At the PBEsol level, Ir$_{4}$Sb$_{3}$AsTe$_{4}$ [No. 1] shows an enthalpy of mixing ΔH$_{mix}$ from the Pca21 end members IrAsTe and IrSbTe of 17.04 meV per atom.